When Hf2NbZn6 (P6/mmm, #191) is calculated with r²SCAN, the intensity reflection coefficient at 450 nm is 46 %, the intensity reflection coefficient at 550 nm is 50 %, the intensity reflection coefficient at 633 nm is 50 % and the intensity reflection coefficient at 650 nm is 50 %.